Cu3PAs (space group Pmm2)
functional: r2SCAN+D3(BJ)
remark: doubtful: it includes the strain energy of another functional's geometry
energy of formation: 0.07 eV/atom

CrWO6 (space group P4/mmm, tetragonal)
functional: SCAN
remark: doubtful: it includes the strain energy of another functional's geometry
energy of formation: -1.70 eV/atom